Calculated properties

Compound & Symmetry & System & Functional & Theoretical minimum direct energy gap [eV] \\
\hline
ordered Mg0.75Cd0.25O & R-3m & at the lattice parameters of Mg3ZnO4 & DFT-PBEsol & 2.724 \\